Crystal  System  Theory  Remark  Result
gaseous Y(OH)(OEt)2  name: diethoxo(hydroxo)yttrium  binary-encounter-Bethe (BEB) theory on Hartree-Fock orbitals with an ωB97M-V threshold  not checked against measurements  total electron-impact ionization cross section at 10 eV 0.136 Å²; total electron-impact ionization cross section at 12 eV 0.730 Å²; total electron-impact ionization cross section at 15 eV 2.41 Å²; total electron-impact ionization cross section at 20 eV 6.51 Å²; total electron-impact ionization cross section at 30 eV 12.7 Å²; total electron-impact ionization cross section at 50 eV 18.3 Å²
heavily Zn-doped γ-InSe (R3m), [Zn] = 3.4×10²⁰ cm⁻³ (2% of In sites)  layered bulk, q = 0 dopants in a periodic supercell, site adjacent to 3 Se and 1 In on the −z side of its layer, cell fixed at the host r2SCAN+rVV10 lattice, dopant site 3m, spin-orbit coupling not included  TASK on r2SCAN+rVV10 geometries  the same calculation in HSE06 missed its lab check; another form is close in energy, and other methods may prefer it  rise of the absorption edge 0.405 eV; optical effective mass of the holes 0.548 m_e; unscreened plasma energy 0.924 eV
single Co adatom on Cu(111) with 0.25 ML Ge substituted into the top layer  -  RPBE  not checked against measurements; the added element's arrangement is assumed  hopping diffusion barrier in the easiest direction 0.090 eV; barrier for exchange with a surface atom 0.346 eV
cubic In2O3  (Sn_{In} + O_{i}) complex, charge-state-specific ground-state geometry  DD-r2SCAN  the pair may not be bound; not checked against measurements  relaxation volume (charge +2, Fermi level at the valence band top) 9.0 Å³; relaxation volume (charge +2, Fermi level at the conduction band bottom) 20.4 Å³